SnPdTe3Se (P3m1), +1.5% biaxial strain in the (0001) plane / DFT-r2SCAN / lattice strain perpendicular to the (0001) planes: -2.391 %
BaLuP2O8 (P-3m1), +2% biaxial strain in the (0001) plane / DFT-r2SCAN / lattice strain perpendicular to the (0001) planes: -1.663 %
Zr3Ti3GaBi2 (P-62m), +0.8% biaxial strain in the (0001) plane / DFT-r2SCAN / lattice strain perpendicular to the (0001) planes: -0.626 %
CaY3Al8 (R3m), -1% biaxial strain in the (0001) plane / DFT-r2SCAN / lattice strain perpendicular to the (0001) planes: 0.582 %
Ni5Rh4Ru (P3m1, No. 156), +0.75% (0001) biaxial strain / DFT-r2SCAN / lattice strain perpendicular to the (0001) planes: -0.552 %
Co12Mo2WTa (P-6m2, No. 187), +1% (0001) biaxial strain / DFT-r2SCAN / lattice strain perpendicular to the (0001) planes: -0.652 %
Ge5Si10C (P3m1), +2% biaxial strain in the (0001) plane / DFT-r2SCAN / lattice strain perpendicular to the (0001) planes: -0.531 %
NbHf2Se3Te3 (P3m1, No. 156), +2% (0001) biaxial strain / r2SCAN+rVV10 / lattice strain perpendicular to the (0001) planes: -1.113 %
Ga2B2P3Sb (R3m, No. 160), +3% (0001) biaxial strain / DFT-HSE06 / lattice strain perpendicular to the (0001) planes: -0.982 %
Ga3Ca3Si2SbO14 (P321, No. 150), +1.5% (0001) biaxial strain / DFT-HSE06 / lattice strain perpendicular to the (0001) planes: -1.067 %
CsTcF6 (R-3m), -3% biaxial strain in the (0001) plane / DFT-r2SCAN / lattice strain perpendicular to the (0001) planes: 3.303 %
Zn2Hg2SSe3 (P3m1), +1.6% biaxial strain in the (0001) plane / DFT-HSE06 / lattice strain perpendicular to the (0001) planes: -1.080 %
Zn2Au2Ca3Sb4 (P-3m1, No. 164), +1.2% (0001) biaxial strain / DFT-r2SCAN / lattice strain perpendicular to the (0001) planes: -0.836 %
Zr2Hf2SSe7 (P3m1, No. 156), +3% (0001) biaxial strain / r2SCAN+rVV10 / lattice strain perpendicular to the (0001) planes: -1.529 %
Mo2S2SeTe (P3m1, No. 156), -1% (0001) biaxial strain / r2SCAN+D3(BJ) / lattice strain perpendicular to the (0001) planes: 0.415 %
Ce2O2S (P-3m1, No. 164), +3% (0001) biaxial strain / DFT-PBEsol / lattice strain perpendicular to the (0001) planes: -2.297 %
ZnCdMg2O4 (P3m1, No. 156), -1.2% (0001) biaxial strain / DFT-r2SCAN / lattice strain perpendicular to the (0001) planes: 1.197 %
Ga (R-3m, No. 166), -1.5% (0001) biaxial strain / DFT-r2SCAN / lattice strain perpendicular to the (0001) planes: 0.671 %
Zr6FeGaSn (P-6), -2% biaxial strain in the (0001) plane / DFT-r2SCAN / lattice strain perpendicular to the (0001) planes: 2.321 %
Fe17La2 (R-3m, No. 166), -2% (0001) biaxial strain / DFT-PBEsol / lattice strain perpendicular to the (0001) planes: 2.241 %
PbHfS3 (R3c), -1.6% biaxial strain in the (0001) plane / DFT-HSE06 / lattice strain perpendicular to the (0001) planes: 1.867 %
Sc6SnTe10 (R-3m, No. 166), +3% (0001) biaxial strain / HSE06+D3 / lattice strain perpendicular to the (0001) planes: -1.806 %
TiSHCl (R3m), -0.8% biaxial strain in the (0001) plane / HSE06+D3 / lattice strain perpendicular to the (0001) planes: 0.199 %
In2Ni3Se2 (R-3m, No. 166), +2% (0001) biaxial strain / DFT-r2SCAN / lattice strain perpendicular to the (0001) planes: -1.537 %
AlAsSiS (P3m1), -1% biaxial strain in the (0001) plane / HSE06+D3 / lattice strain perpendicular to the (0001) planes: 0.566 %
Hf3SSe2Te3 (P3m1, No. 156), -0.8% (0001) biaxial strain / r2SCAN+rVV10 / lattice strain perpendicular to the (0001) planes: 0.465 %
Hf6NO (P-3, No. 147), -1% (0001) biaxial strain / DFT-r2SCAN / lattice strain perpendicular to the (0001) planes: 0.743 %
Eu3SnZnTe5 (R3m), +3% biaxial strain in the (0001) plane / DFT-PBEsol / lattice strain perpendicular to the (0001) planes: -3.230 %
Ga5N4Sb (R3m), +1% biaxial strain in the (0001) plane / r2SCAN+rVV10 / lattice strain perpendicular to the (0001) planes: -0.313 %
CdAg3KC6N6 (P312, No. 149), +1% (0001) biaxial strain / DFT-r2SCAN / lattice strain perpendicular to the (0001) planes: -0.601 %
V2Ta2NiCo6 (P3m1, No. 156), -4.5% (0001) biaxial strain / DFT-r2SCAN / lattice strain perpendicular to the (0001) planes: 4.064 %
Mo2PtSe2Te4 (P-6m2, No. 187), -2% (0001) biaxial strain / r2SCAN+rVV10 / lattice strain perpendicular to the (0001) planes: 1.517 %